DFT results

## monoclinic SrLaN2 (strontium lanthanum nitride) (C2/m), neutral missing N atom, nitrogen chemical potential at its upper limit
r2SCAN meta-GGA results
defect formation energy: 1.10 eV

## HgP (C2/m)
r2SCAN meta-GGA results
static permittivity that screens a point charge: 14.9